Crystal, Symmetry, System, Theory, Remark, Result
AlNbO₄ (aluminum niobate), "Pbcn, orthorhombic", under biaxial strain of +2.4% in the (001) plane, r2SCAN, -, frequency of the lowest Γ-point optical mode (negative values denote imaginary frequencies) 79.13 1/cm; direction-averaged optical dielectric constant 5.036; isotropically averaged refractive index n(λ → ∞) 2.244
CuSn₂O₃, "Cmm2, orthorhombic", -, SevenNet-0 (machine-learned potential), -, frequency of the lowest Γ-point optical mode (negative values denote imaginary frequencies) 49.51 1/cm
CrGeO₄, "Cmmm, orthorhombic", -, SevenNet-l3i5 (machine-learned potential), -, frequency of the lowest Γ-point optical mode (negative values denote imaginary frequencies) 143.2 1/cm
GeS₂ (germanium disulfide), "P4₂/nmc, tetragonal", -, PBE+D3(BJ), -, frequency of the lowest Γ-point optical mode (negative values denote imaginary frequencies) 42.58 1/cm
zinc-blende GaP, F-43m, "+2.4% biaxial strain in the (001) plane, other dimensions held", GFN1-xTB (tight binding), -, frequency of the lowest Γ-point optical mode (negative values denote imaginary frequencies) 274.5 1/cm
MoTiN₂, "R3̄m, rhombohedral", -, SevenNet-l3i5 (machine-learned potential), -, frequency of the lowest Γ-point optical mode (negative values denote imaginary frequencies) -110.7 1/cm
WS₃ (tungsten trisulfide), "Pm3̄m, cubic", under biaxial strain of +1.2% in the (111) plane, r2SCAN, doubtful, frequency of the lowest Γ-point optical mode (negative values denote imaginary frequencies) -76.91 1/cm
GaIn₂P₃, "Imm2, orthorhombic", -, optB88-vdW, -, frequency of the lowest Γ-point optical mode (negative values denote imaginary frequencies) 57.75 1/cm